Calculated properties

Calculations on Mn on Ga's site at the threading edge (a-type) dislocation in GaN [P63mc] (Burgers vector 1/3⟨11-20⟩, line along [0001], glide plane (1-100), core structure: 5/7 ring, one defect per 10.4 Å of line) with HSE06 on r2SCAN geometries (remark: not checked against measurements) yield a thermodynamically stable defect charge state at the core, EF at 51% of the band gap above the VBM of 1 e, a lowest-formation-energy charge state in the bulk crystal, EF − EV = 51% of Eg of -1 e, a Fermi level above the bulk VBM at which the defect at the core changes between charge states +1 and -1 of 1.74 eV, a +2/+1 charge-state transition energy in the bulk crystal, away from the dislocation, referenced to the bulk valence band edge of 0.45 eV, a +1/0 charge-state transition energy in the bulk crystal, away from the dislocation, referenced to the bulk valence band edge of 0.85 eV and a 0/-1 charge-state transition energy in the bulk crystal, away from the dislocation, referenced to the bulk valence band edge of 1.62 eV.